Simulation summary

Q: What does HISS give for a Fe–vacancy defect pair (Fe_Ga–V_Ga) in GaN (spin state with total moment 3 μB for defect charge +1 and 2 μB for defect charge 0) (remark: the spin is unsure; may be a broken-symmetry spin state)?
A: The mass-weighted displacement ΔQ between the charge states (+1/0) is 1.93 amu^½ Å and the largest displacement of an atom between the charge states (+1/0) is 0.17 Å.